Computed values

* Y2WO6(010) slab in No. 19, Y termination above O: r²SCAN computed surface gap 3.57 eV
* Ba3AgUS6(11-20) slab in No. 167, 2 Ba termination above 2 S: r²SCAN+rVV10 outward relaxation of surface Ba atoms relative to the slab center -0.29 Å